Calculated properties

We ran r²SCAN on Cl on the S site (site 2 of 3) in GaInS₃ (P6₁, #169) (1 in 18) and found that its net magnetic moment of the simulation cell (spin only) is 1 μ_B and its largest atomic spin magnetic moment is 0.287 μ_B.
When a neutral vacancy on the Se sublattice (next to 6 Sc) in Sc₄CaSe₅ (C2/m, #12) (30-atom cell) is calculated with PBEsol, the average displacement of first-nearest-neighbor atoms away from the defect site is 0.057 Å and the largest host-atom relaxation distance is 0.089 Å.
When PdRuTi₄(101) (P4/mmm, #123) (11.7 Å film) is calculated with PBEsol, the E_vac − EF is 3.39 eV.
We ran HSE06 on NbAgRb₂S₄(010) (Fddd, #70) (13.5 Å film) and found that its valence band maximum below the vacuum level is 5.43 eV.